Calculated properties

According to r²SCAN, Ba4SrSb3O12 (Im-3m) has a modulus of rigidity (G) of 73.3 GPa, a Young's modulus of 184 GPa, a lateral contraction ratio ν of 0.26, a mass density of 6.46 g/cm³, a bulk modulus of 127 GPa and an AU of 0.15. According to r²SCAN, KGaH3BP2O10 (C2/c) has a modulus of rigidity (G) of 44.1 GPa, a Young's modulus of 109 GPa, a lateral contraction ratio ν of 0.23, a mass density of 3.10 g/cm³, a bulk modulus of 65.0 GPa and an AU of 0.43. According to r²SCAN, Ca12Zn6Al (Im-3) has a modulus of rigidity (G) of 15.7 GPa, a Young's modulus of 39.7 GPa, a lateral contraction ratio ν of 0.26, a mass density of 2.63 g/cm³, a bulk modulus of 27.7 GPa and an AU of 0.01. According to r²SCAN, Ca3RuN3 (Cmcm) has a modulus of rigidity (G) of 57.2 GPa, a Young's modulus of 143 GPa, a lateral contraction ratio ν of 0.25, a mass density of 4.00 g/cm³, a bulk modulus of 94.9 GPa and an AU of 0.21. At the r²SCAN level, PrCd (Pm-3m) shows a modulus of rigidity (G) of 20.1 GPa, a Young's modulus of 53.3 GPa, a lateral contraction ratio ν of 0.33, a mass density of 7.25 g/cm³, a bulk modulus of 50.9 GPa and an AU of 1.5. According to r²SCAN, NiCuZn6 (I4/mmm) has a modulus of rigidity (G) of 36.1 GPa, a Young's modulus of 98.4 GPa, a lateral contraction ratio ν of 0.36, a mass density of 8.23 g/cm³, a bulk modulus of 118 GPa and an AU of 12. According to r²SCAN, Pd3Au2Ga2 (C2/m) has a modulus of rigidity (G) of 30.1 GPa, a Young's modulus of 83.7 GPa, a lateral contraction ratio ν of 0.39, a mass density of 12.6 g/cm³, a bulk modulus of 121 GPa and an AU of 3.7. According to r²SCAN, ErNiP (P6_3/mmc) has a modulus of rigidity (G) of 70.6 GPa, a Young's modulus of 181 GPa, a lateral contraction ratio ν of 0.28, a mass density of 8.72 g/cm³, a bulk modulus of 133 GPa and an AU of 0.24.